Calculated properties

interstitial Ti in organosilicate glass (SiCOH) with a methyl-to-Si ratio of 1, q = 0, ensemble mean over amorphous models, lowest-energy site in each; DFT-r2SCAN (remark: the glass is a bond-switching model); Bader partial charge of titanium: 1.87 e; total spin magnetic moment: 0.7 μ_B
clean TiN(100), surface Ti atom (bonded to 5 N, and to F of the adsorbate; 0.2 Å above the adsorbate-free surface's top heavy atom) beside the adsorbed product of the step WF6 → WF5* + F*, 0.86 nm⁻² coverage; r²SCAN on r²SCAN+rVV10 geometries (remark: the program warned about the relaxation's electronic state; the product may have lower forms); ground-state Bader charge of Ti: 2.05 e; final-state Bader charge of Ti, including the core-hole charge: 1.64 e; local spin magnetic moment on Ti in the ground state: 0.01 μ_B; μ_spin(Ti) with the core hole: -1.73 μ_B